First-principles data

Al4Si [I4/m] by r2SCAN => relative width of the superconducting gap distribution on the Fermi surface in r2SCAN, with any spin-orbit coupling correction 33 %, intrinsic London penetration depth from r²SCAN, with any correction for spin-orbit coupling 22 nm, intrinsic coherence length ξ_0 (r²SCAN, SOC-corrected where applicable) 211 nm, r2SCAN λ⟨ω²⟩ with spin-orbit correction where applied 454 meV², Allen-Dynes logarithmic average frequency ω_ln (r2SCAN, any SOC correction included) 21.7 meV